Calculated properties

thermal ALD of TiSi2 on Si-terminated C54-TiSi2(111) from Ti(N(CH3)2)2Cl2, then SiH2Cl2, doses: 10 Pa for 2 s then 100 Pa for 10 s, with 5 s purges
functional: a mean-field microkinetic model on rev-vdW-DF2 (worse than guessing on published processes)
remark: this model missed its lab check; growth from the precursor alone may be false; the model has no sink for the precursor's carbon, so any that stays limits growth; some by-products' volatility is assumed; saturation is unsure, as dense layers rebuild the surface; no growth of TiSi2, with solid C favoured; that may be false, as this functional puts deposition too far uphill; the precursor alone deposits more if its residues can form a compound
net growth per cycle (GPC) of Si at 300 °C: 0.00 atoms/nm²
net growth per cycle (GPC) of Ti at 300 °C: 0.00 atoms/nm²
net growth per cycle (GPC) of Si at 400 °C: 0.045 atoms/nm²
net growth per cycle (GPC) of Ti at 400 °C: 0.023 atoms/nm²